Computed values

At the r²SCAN level, LaPt (space group P6$_3$/mmc) shows a volume of 26.6 Å³ per atom.
According to GGA-PBEsol, Mg$_4$PbSe$_2$Te$_3$ (space group I-4m2) has a volume of 32.4 Å³ per atom.